- BaS<sub>3</sub>Se<sub>3</sub>Ta<sub>2</sub> (Cm, #8): PET-MAD-S 1.6 (machine-learned potential) modulus of rigidity (Hill average) 15.40 GPa, Hill-averaged Young's modulus 40.84 GPa, maximum zone-centre vibrational frequency of the computational cell 399.3 1/cm, Poisson's ratio (Hill) 0.326, aggregate compressional wave velocity V<sub>P</sub> 3.311 km s⁻¹, polycrystalline transverse sound velocity 1.683 km s⁻¹
- (100)-oriented Au<sub>2</sub>BiY<sub>2</sub> surface (P4/mbm, #127), 3.9 Å slab: DFT (r2SCAN) mean density of states in a window of roughly ±0.2 eV centred on E<sub>F</sub> 0.484 states/eV per atom
- (010)-oriented BaMgSi surface (Pnma, #62), 4.8 Å slab: DFT (PBEsol) theoretical band gap E<sub>g</sub> 0.00 eV
- (001)-oriented CaCoF<sub>4</sub> surface (I4<sub>1</sub>/a, #88), 8.2 Å slab: DFT (r2SCAN) ionization energy 5.77 eV
- AgBRh<sub>4</sub>Sc<sub>2</sub>Zn (I4mm, #107): DFT (LDA) E<sub>f</sub> -0.68 eV/atom
- UOs2Si2 (C2/m), neutral Os vacancy, 30-atom cell: DFT (PBEsol) mean density of states in a window of roughly ±0.4 eV centred on E<sub>F</sub> 1.206 states/eV per atom, total spin moment m<sub>s</sub> of the cell 0.000 μ_B, largest atomic spin magnetic moment 1.420 μ_B
- monoclinic Zr2SnSTe4Se (Cm, monoclinic): DFT (r2SCAN) (remark: doubtful: it relaxed to a cell whose proportions differ from the given one's by over 8%) volume 31.5 Å³/atom
- Al<sub>2</sub>As<sub>3</sub>In<sub>4</sub>P<sub>3</sub> (P3m1, #156): DFT (r2SCAN) lattice parameter a 4.145 angstrom, c lattice constant 20.33 angstrom
- Bi2Sb2Ga2Te9 (C2/m), sheet, 1 layer: rVV10 E<sub>f</sub> -0.06 eV/atom
- CMo<sub>2</sub>Si<sub>2</sub>Y (P4/mmm, #123): r²SCAN+D3(BJ)-ATM mean density of states in a window of roughly ±0.4 eV centred on E<sub>F</sub> 0.489 states/eV per atom
- (010)-oriented Al<sub>2</sub>As<sub>4</sub>Ba<sub>2</sub>Sr surface (C2/m, #12), 8.3 Å slab: HSE12s theoretical minimum direct band gap 0.436 eV
- Cd3ZnS2Te2 (P3m1): MACE-MPA-0+D3(BJ) (machine-learned potential) E<sub>f</sub> -0.51 eV/atom
- Ba<sub>3</sub>O<sub>9</sub>SrTa<sub>2</sub> (P6<sub>3</sub>/m, #176): N12 theoretical largest gap near E<sub>F</sub> 4.111 eV, theoretical electronic gap between occupied and empty levels 4.111 eV
- BaF<sub>4</sub>Mg (Cmc2<sub>1</sub>, #36), zinc incorporated on the magnesium sublattice, site fraction 1/4: hybrid DFT (HSE06) ΔE<sub>sub</sub> 3.52 eV
- AuCu<sub>4</sub>La (F-43m, #216), neutral lanthanum vacancy, vs. pure elements, 24 atoms/cell: SevenNet-0 (machine-learned potential) E<sub>f</sub> 2.80 eV
- (001)-oriented NiS<sub>4</sub>V<sub>2</sub> surface (C2/m, #12), 15.6 Å slab: hybrid DFT (HSE06) (remark: doubtful: it includes the strain energy of another functional's geometry) E<sub>surf</sub> 1.96 J m-2
- IrMgP (P2<sub>1</sub>/c, #14), rhodium incorporated on the iridium sublattice, site fraction 1/8: mBEEF mean density of states in a window of roughly ±0.4 eV centred on E<sub>F</sub> 0.204 states/eV per atom
- Cu<sub>2</sub>FePd<sub>8</sub> (C2/m, #12): DFT (PBEsol) volume 13.8 Å³/atom
- MnPt<sub>6</sub>Rh (I4/mmm, #139), silver incorporated on the rhodium sublattice, site fraction 1/4: DFT (r2SCAN) (remark: doubtful: a label or description may not fit the structure that was computed) total spin moment m<sub>s</sub> of the cell 3.648 μ_B
- ordered Cd<sub>0.5</sub>Zn<sub>0.5</sub>S (Pmc2<sub>1</sub>, #26): HISS theoretical minimum direct band gap 3.098 eV
- NbNiSi (P4/nmm), (100) surface, 7.1 Å film: DFT (LDA) mean density of states in a window of roughly ±0.2 eV centred on E<sub>F</sub> 0.963 states/eV per atom
- (100)-oriented BrCl<sub>5</sub>PtTl<sub>2</sub> surface (I4mm, #107), 13.8 Å slab: hybrid DFT (HSE06) ⟨d<sub>NN</sub>⟩ 2.566 angstrom, vertical distance between the film's topmost and bottommost nuclei 13.78 angstrom, shortest interatomic contact 2.309 angstrom
- BS<sub>3</sub>Te<sub>4</sub>Y<sub>8</sub> (R-3m, #166), neutral yttrium vacancy (6-fold site), 32-site supercell: DFT (r2SCAN) mean density of states in a window of roughly ±0.4 eV centred on E<sub>F</sub> 0.314 states/eV per atom
- SrSn5Te6 (C2/m), (010) surface, 20.2 Å film: hybrid DFT (HSE06) theoretical band gap E<sub>g</sub> 0.67 eV
- Mn3Ir (Pm-3m), (111) surface, 8.2 Å film: MACE-MPA-0 (machine-learned potential) E<sub>surf</sub> 2.13 J m-2
- ordered Ga<sub>0.875</sub>Al<sub>0.125</sub>P<sub>0.25</sub>Sb<sub>0.75</sub> (Cm, #8): DFT (r2SCAN) lattice parameter a 7.324 angstrom, b 4.229 angstrom, c lattice constant 27.70 angstrom
- HfPtSe<sub>6</sub>Sn, lead incorporated on the tin sublattice in a sheet, site fraction 1/4: hybrid DFT (HSE06) CBM depth below vacuum 5.24 eV
- MnFe3Ni (I4mm), (110) surface, 7.9 Å film: DFT (PBEsol) ⟨d<sub>NN</sub>⟩ 2.375 angstrom, vertical distance between the film's topmost and bottommost nuclei 6.020 angstrom, shortest interatomic contact 2.343 angstrom
- rutile GeO<sub>2</sub> (P4<sub>2</sub>/mnm, #136), iridium incorporated on the germanium sublattice, site fraction 1/16: DFT (r2SCAN) theoretical largest gap near E<sub>F</sub> 0.710 eV, theoretical electronic gap between occupied and empty levels 0.587 eV; vs lab value: undoped GeO2 (rutile, P42/mnm): optical gap 5.35 eV (direct-allowed transition)
- Al<sub>2</sub>C<sub>4</sub>Ta<sub>5</sub>Ti (P-3m1, #164), silicon incorporated on the carbon sublattice (next to 3 Ta and 3 Ti), 25% Si doping: DFT (r2SCAN) mean density of states in a window of roughly ±0.4 eV centred on E<sub>F</sub> 0.359 states/eV per atom
- CuO (P4<sub>2</sub>/mmc, #131), tungsten incorporated on the copper sublattice, site fraction 1/16: DFT (PBEsol) mean density of states in a window of roughly ±0.4 eV centred on E<sub>F</sub> 0.636 states/eV per atom
- FeNa<sub>2</sub>Se<sub>2</sub> (Ibam, #72), neutral sodium vacancy, 30-site supercell: vdW-DF2 (remark: not the ground state) total spin moment m<sub>s</sub> of the cell 23.01 μ_B, largest atomic spin magnetic moment 3.327 μ_B